Crystal & Space group & System & Theory & Remark & Result \\
\hline
Ta$_{3}$O$_{6}$N & Cm & (010) face & HSE06, as a correction to r²SCAN+rVV10 & - & ionisation energy by HSE06 7.60 eV; electron affinity by HSE06 4.24 eV \\
Mg$_{3}$SeS$_{2}$ & Cc & - & r²SCAN+rVV10 & - & energy of formation -1.57 eV per atom \\
Pr3Ni4Ga4 & I-43m & (211) surface & RPBE & - & adsorption energy of N by RPBE -1.05 eV \\
In2Sn2O7 & Fd-3m & - & hybrid DFT (HSE06) & - & energy of formation -1.55 eV per atom \\
ZrGe$_{2}$O$_{6}$ & P4$_{2}$/mnm & - & DFT (r2SCAN) & - & net moment 0.00 μB per atom \\
Hf6ON & R-3 & - & DFT (r2SCAN) & - & density 13.25 g/cm³; energy above competing phases 4 meV/atom; cohesive energy 6.98 eV/atom; states at Fermi level 0.36 per eV per atom \\
W$_{2}$Zn$_{2}$Na$_{2}$O$_{9}$ & P$\bar{3}$c1 & - & the study of doping limits (r²SCAN, against HSE06's band edges) & - & p-type doping limit above the valence-band top 1.99 eV \\
HgSb$_{2}$ & P$\bar{3}$m1 & B interstitial (B$_{i}$) & r²SCAN+rVV10 & sensitive to the k-mesh & binding energy of one added B atom -1.76 eV \\
Mo$_{2}$ThSi$_{2}$C & P4/mmm & - & DFT (r2SCAN) & - & volume 16.0 Å³ per atom \\
BiHf$_{2}$ & C2/m & - & r²SCAN+rVV10 & - & shear modulus 56 GPa; Young's modulus 143 GPa \\
Ti3AuO & Pm-3m & - & DFT (r2SCAN) & - & volume 13.9 Å³ per atom \\
Ni4SiB & Pnma & (111) surface, slab: large & DFT (r2SCAN) & - & adsorption energy of H by r2SCAN -0.62 eV; adsorption energy of N by r2SCAN -0.79 eV; adsorption energy of H less that of N by r2SCAN 0.166 eV \\
ReZrSi & P$\bar{6}$2m & (11$\bar{2}$1) face & RPBE & - & adsorption energy of H by RPBE -1.14 eV; adsorption energy of N by RPBE -1.75 eV; adsorption energy of H less that of N by RPBE 0.613 eV \\
ScNbNi2Sn2 & R3m & (01-12) surface, no spin & DFT (r2SCAN) & - & surface energy 1.81 J/m² \\
ZnHg$_{3}$S$_{4}$ & I$\bar{4}$2m & - & hybrid DFT (HSE06) & - & calculated least direct gap 1.01 eV; calculated band gap with spin-orbit coupling 1.00 eV \\
Nd5SnTe5 & No. 12 & - & r²SCAN+rVV10 & - & density 6.46 g/cm³; energy above competing phases 8 meV/atom; states at Fermi level 0.23 per eV per atom \\
Al$_{3}$Ag$_{2}$Ca & P6/mmm & - & DFT-PBEsol & - & bulk modulus 81 GPa \\
Ga$_{16}$Rh$_{7}$Zr$_{6}$ & Fm$\bar{3}$m & (331) face & DFT-PBEsol & - & surface energy 1.67 J/m² \\
Ta$_{2}$Zr$_{4}$C$_{5}$ & C2/m & - & DFT (r2SCAN) & - & density 8.83 g/cm³; energy above competing phases -1 meV/atom; cohesive energy 7.90 eV/atom; states at Fermi level 0.25 per eV per atom \\
Hg$_{7}$MgRb$_{16}$F$_{32}$ & Pmmm & (010) face & DFT (r2SCAN) & - & surface energy 0.25 J/m² \\
TiZn4 & Imma & - & DFT-PBEsol & - & bulk modulus 110 GPa \\
Zn$_{3}$Te$_{2}$Se & Imm2 & - & r²SCAN+rVV10 & - & flatness of the equilibrium shape 1.05 \\
Ba3In2O6 & I4/mmm & - & DFT (r2SCAN) & - & energy of formation -2.41 eV per atom \\
RuNi$_{2}$Ta & Cmcm & (041) face & DFT (r2SCAN) & - & surface energy 2.79 J/m² \\
HgMg$_{2}$Se$_{3}$ & Cc & neutral Se vacancy (V$_{Se}$), at the Se-rich extreme & r²SCAN+rVV10 & - & defect formation energy 2.41 eV \\
Y$_{2}$Ge$_{5}$ & Pmmn & Ga at infinite dilution & DFT (r2SCAN) & - & heat of solution of Ga -0.01 eV; heat of solution of Ga at saturation 0.14 eV; change of volume by one atom of Ga 1.5 Å³ \\
AuAgSe & C2/m & (001) face & DFT (r2SCAN) & - & work function 5.09 eV \\
Au$_{7}$Pd$_{5}$ & C2/m & (40$\bar{1}$) face & RPBE & - & work function 4.96 eV \\
Zr$_{6}$CdN$_{4}$ & Cmcm & - & r²SCAN+rVV10 & - & net moment 0.00 μB per atom \\
Sr5CaO6 & C2/m & - & DFT (r2SCAN) & - & elongation of the equilibrium shape 1; flatness of the equilibrium shape 1.001; share of the equilibrium shape on its main form of face 67 %; mean surface energy of the equilibrium shape 0.63 J/m²; formation energy of a 5 nm particle -2.911 eV per atom; sphericity of the equilibrium shape 0.81 \\
moissanite-6H (SiC) & - & - & derived from a search for surface states (r²SCAN) & may differ on a face or cut of like energy & share of the crystal's semilocal gap that the face keeps 47 % \\
CePdIn4 & No. 63 & - & r²SCAN+rVV10 & - & volume 23.4 Å³ per atom \\